According to PBEsol, InCuSrSe3 (space group #11) (remark: without LO-TO splitting) has a highest zone-center phonon frequency of 203 cm⁻¹.